Computed values

r2SCAN+rVV10 run on strontium calcium phosphide (Sr2CaP4) (Fdd2) finished: volume = 24.6 Å³ per atom
DFT (r2SCAN) run on intermetallic CrFePt14 (P4/mmm) finished: volume = 15.0 Å³ per atom